DFT results

| Formula | Space group | Case | Functional | Remark | Isotropic ¹¹B hyperfine coupling a [MHz] | Axial ¹¹B hyperfine coupling b (A∥ = a + 2b) [MHz] | Quadrupole coupling eQVzz/h of ¹¹B [MHz] | Net spin on the atom (in its Voronoi cell) [electrons] |
|---|---|---|---|---|---|---|---|---|
| h-BN | #194 | complex of a beryllium atom occupying a boron lattice site and a carbon atom occupying a nitrogen lattice site, at the measured lattice, charge 0, spin 1, about C2v symmetry, nucleus: B with 3 N at 1.41 to 1.47 Å, 3.05 Å from the atom with the most spin, mean of 2 alike | PBEsol on HSE06 geometries | the ground state is unsure | -1.73 | 0.45 | 3.50 | 0.006 |